AlAgGeSe4 (space group I-4) by r2SCAN+rVV10 and r2SCAN (remark: signs depend on the cell's orientation) -> piezoelectric tensor component e14 0.15 C/m2, piezoelectric tensor component e15 -0.04 C/m2, piezoelectric tensor component e31 0.00 C/m2, piezoelectric tensor component e36 0.11 C/m2
lithium iron(III) diphosphate (space group P21) by r2SCAN+U (remark: without LO-TO splitting) -> maximum zone-center phonon frequency (no LO-TO splitting) 1211 cm-1